Crystal	System	Theory	Remark	Reaction energy to the adsorbed products, relative to the separated reactants [eV]
a-HfO2 surface covered with fluorine at 6.7 atoms/nm²	reaction MoCl5 → MoCl4* + Cl* at a full inhibitor layer of (dimethylamino)trimethylsilane (bound by SiMe3(NMe2) + F* → C2H6N* + SiC3H9F; 2.5 per nm²), simulation cell cross-section 1.19 nm²	optB88-vdW//r²SCAN+rVV10	not checked against measurements; a surface atom is drawn up, over an unknown barrier; one patch of a glass that a learned potential made; the slab has a lower form	-1.31